Calculated properties

Q: What does r²SCAN give for Al2YLaO6 (space group Imm2)?
A: The average bond length from Y to its 12 closest atoms is 2.657 angstrom.